DFT results

Within optB86b-vdW on r2SCAN geometries, Co in solid solution in orthorhombic iridium monosilicide (IrSi) [Pnma] (rich limits set by the pure elements or spontaneous vacancies, ignoring other compounds) (remark: the same calculation in r2SCAN missed its lab check) is found to have an Ir-rich equilibrium activation enthalpy of diffusion via V_Ir, with its most stable site as the zero of energy of 4.19 eV and a Si-rich equilibrium activation enthalpy of diffusion via V_Ir, with its most stable site as the zero of energy of 2.89 eV.
Dissolved Sb in IrO2 [P42/mnm] (rich limits set by the pure elements or spontaneous vacancies, ignoring other compounds) was studied in r²SCAN (remark: this method missed its lab check; this route is in doubt), where its Ir-rich equilibrium activation enthalpy of diffusion via V_Ir, with its most stable site as the zero of energy equals 8.61 eV and its O-rich equilibrium activation enthalpy of diffusion via V_Ir, with its most stable site as the zero of energy equals 5.75 eV.